At the LAK on r2SCAN geometries level, Si₃Ge (space group P-4m2) in which Sn replaces 0.521% of the Si atoms (1.9×10²⁰ cm⁻³) (ordered alloy, periodic array of neutral dopants, site beside 2 Si and 2 Ge, at the undoped r2SCAN lattice, site symmetry mm2, no spin-orbit coupling) (remark: not checked against measurements; another form is close in energy, and other methods may prefer it) shows a number of free charge carriers in the host bands per impurity atom of 0.00. At the TASK on r2SCAN geometries level, MgZnO₂(Pmc21):Si_Zn 12.5%, 2.6×10²¹ cm⁻³ (ordered alloy, periodic array of neutral dopants, at the undoped r2SCAN lattice, site symmetry m, no spin-orbit coupling) (remark: not checked against measurements; the host is distorted throughout the cell; one dopant per cell can't show mixed charge states) shows a number of free charge carriers in the host bands per impurity atom of 0.00. According to DFT (r2SCAN), MgZnO₂(Pmc21):Sb_Zn 12.5%, 2.6×10²¹ cm⁻³ (ordered alloy, periodic array of neutral dopants, at the undoped r2SCAN lattice, site symmetry m, no spin-orbit coupling) (remark: not checked against measurements; the host is distorted throughout the cell; another form is close in energy, and other methods may prefer it; one dopant per cell can't show mixed charge states) has a number of free charge carriers in the host bands per impurity atom of 0.00. According to DFT (r2SCAN), rhombohedral InGaZnO₄ (R3m) with Se substituting for 11.1% of the Ga (1.4×10²¹ dopants per cm³) (crystal with Ga and Zn in separate layers, periodic array of neutral dopants, at the undoped r2SCAN lattice, site symmetry m, no spin-orbit coupling) (remark: not checked against measurements; another form is close in energy, and other methods may prefer it; one dopant per cell can't show mixed charge states) has a number of free charge carriers in the host bands per impurity atom of 0.00.